DFT results

Y$_2$NiSi$_3$Se in Cmcm
functional: r2SCAN
calculated band gap: 0.00 eV

inverse perovskite Ba$_3$GeO(121) slab in Pnma
functional: r2SCAN
remark: perhaps lowered by a distortion
surface energy: 0.48 J/m²

Pd15Se2 in P4mm
functional: r2SCAN
volume: 16.1 Å³ per atom

CsAgPt$_3$Se$_4$(0001) slab in P6/mmm
functional: r²SCAN+rVV10
ionization potential: 3.17 eV

Li$_2$CdSiS$_4$ in C2
functional: r2SCAN
energy of formation: -1.10 eV per atom

Ca$_4$Al$_6$O$_{13}$ in I$\bar{4}$3m
functional: a calculation of effective masses (r²SCAN on HSE06's structure, without spin-orbit coupling)
electrons' distance to the next band at their edge: 2.39 eV
holes' least distance to the next band, among the states near their edge: 0.00 eV
distance from the holes' edge to the other spin's: 0.00 eV
holes' distance to the next band at their edge: 0.00 eV

Mg$_2$TiO$_4$ in Pnma
functional: HSE06
net moment: 0.00 μB per atom

CuMg$_4$Zn$_{12}$Be$_2$AlTe$_{20}$ in I$\bar{4}$
functional: r2SCAN
density: 5.10 g/cm³
energy above competing phases: 22 meV/atom
cohesive energy: 2.74 eV/atom

Bi$_2$MgS$_4$ in C2/m, substitutional Pb impurity at the Bi site
functional: the study of a defect (r²SCAN+rVV10, against HSE06's band edges)
defect's formation energy in mid-gap, under the growth that favours it: 0.25 eV

Zr$_{32}$C$_{31}$ in Pm$\bar{3}$m
functional: r2SCAN
energy of formation: -1.00 eV per atom

RuGe in Pm$\bar{3}$m
functional: r2SCAN
bulk modulus: 234 GPa

Ra$_4$Te$_3$ in R$\bar{3}$m
functional: r2SCAN
net moment: 0.00 μB per atom

Sc9Mg3O2 in P-3m1
functional: r2SCAN
energy of formation: -0.92 eV per atom

PbLa$_7$Cu$_{16}$O$_{32}$ in P1
functional: r²SCAN+U
shear modulus: 53 GPa
Young's modulus: 144 GPa

Li$_2$GeOSe$_2$ in Cmc2$_1$
functional: r2SCAN
density: 3.75 g/cm³
energy above competing phases: 57 meV/atom
cohesive energy: 3.75 eV/atom

CdHfO$_3$ in R$\bar{3}$
functional: HSE06+D3
calculated band gap: 4.71 eV